First-principles data

the hafnium oxide HfO2 (P42/nmc) was studied in r2SCAN+rVV10, where its bulk modulus equals 210 GPa. Measurements on HfO2 (PbCl2 type, Pnma) find a bulk modulus of 340 GPa.

MgSiAsP (Cc) was studied in HSE06, where its theoretical least direct gap equals 1.83 eV.

The (311) surface of Ni2GeO4 (Fd-3m) was studied in r2SCAN+U, where its surface energy equals 1.84 J/m2.

intermetallic Fe3Sn (Pm-3m) was studied in r2SCAN, where its density equals 8.49 g/cm³, its energy above competing phases equals 92 meV/atom, its cohesive energy equals 4.22 eV/atom and its states at Fermi level equals 0.39 per eV per atom.

the calcium nickel boride Ca3Ni7B2 (P63/mmc) was studied in r2SCAN, where its shear modulus equals 59 GPa and its Young's modulus equals 150 GPa.

Within SCAN, CaSiTeO6 (P312) is found to have a density of 4.58 g/cm³.

C4H6O3N2 (P212121) was studied in r2SCAN, of the electrons alone, at long wavelengths, where its refractive index equals 1.591 and its birefringence equals 0.202.

Within HSE06, the lithium chromium vanadium oxide LiCrVO4 (Imma) is found to have a theoretical least direct gap of 2.72 eV, a density of 4.13 g/cm³ and an energy above competing phases of 11 meV/atom.